Calculated properties

Q: What does r2SCAN give for an O atom (bonded to 2 In and 2 Zn; 3.00 Å from the defect) at interstitial H (charge -1; as a hydroxyl; nearest metals Zn at 2.4 Å, Zn at 2.4 Å, Zn at 2.6 Å, Zn at 2.8 Å and In at 2.9 Å) in amorphous In-Zn mixed oxide with a molar In-to-Zn ratio of 1:5 (remark: not checked against measurements; a learned potential made the glass; it may ionize in a larger cell; metals trap two of the electrons, and in HSE06 such forms are almost never as stable as charge +1; without the cell's charged background, about 0.2 eV higher per unit of positive charge; with the core hole its sign may differ)?
A: The initial-state chemical shift of the O 1s binding energy from its mean in the defect-free film is -0.16 eV and the O 1s binding energy shift in the initial-state approximation, relative to the same atom without the defect is 0.04 eV.

Task: estimate the r2SCAN result for an O atom (bonded to 2 In and 1 Ga; to 2 In, 1 Ga and 1 Zn without the defect; 3.37 Å from the defect) at interstitial H (charge -1; as H on metal; nearest metals In at 1.8 Å, In at 2.2 Å, Ga at 2.7 Å, Zn at 2.8 Å and Ga at 2.9 Å) in amorphous 2:1:2 indium-gallium-zinc oxide (remark: not checked against measurements; a learned potential made the glass; usually not the lowest form at this charge; without the cell's charged background, about 0.2 eV higher per unit of positive charge; with the core hole its sign may differ).
Answer: initial-state chemical shift of the O 1s binding energy from its mean in the defect-free film -0.75 eV and O 1s binding energy shift in the initial-state approximation, relative to the same atom without the defect -0.11 eV

Q: What does r2SCAN give for an O atom (bonded to 1 In, 1 Ga and 2 Zn; 2.50 Å from the defect) at an O vacancy holding two H (charge +2; as one H on metal and a hydroxyl; the missing O was bonded to 3 In and 1 Zn; nearest metals In at 2.1 Å, In at 2.1 Å, Zn at 2.5 Å, In at 2.6 Å and Zn at 3.2 Å) in amorphous 2:1:3 indium-gallium-zinc oxide (remark: not checked against measurements; a learned potential made the glass; without the cell's charged background, about 0.2 eV higher per unit of positive charge; with the core hole its sign may differ)?
A: The initial-state chemical shift of the O 1s binding energy from its mean in the defect-free film is 0.22 eV and the O 1s binding energy shift in the initial-state approximation, relative to the same atom without the defect is 0.11 eV.

Q: What does r2SCAN give for an O atom (bonded to 1 In, 1 Ga and 1 Zn; to 2 In, 1 Ga and 1 Zn without the defect; 3.24 Å from the defect) at an O vacancy holding one H (charge -1; as H on metal; the missing O was bonded to 3 In and 1 Ga; nearest metals Ga at 2.0 Å, In at 2.3 Å, In at 2.3 Å, In at 2.4 Å and Ga at 2.8 Å) in amorphous 2:3:1 indium-gallium-zinc oxide (remark: not checked against measurements; a learned potential made the glass; it may ionize in a larger cell; metals trap two of the electrons, and in HSE06 such forms are almost never as stable as charge +1; includes a lasting rearrangement of the glass; without the cell's charged background, about 0.2 eV higher per unit of positive charge; with the core hole its sign may differ)?
A: The initial-state chemical shift of the O 1s binding energy from its mean in the defect-free film is -0.72 eV and the O 1s binding energy shift in the initial-state approximation, relative to the same atom without the defect is -0.26 eV.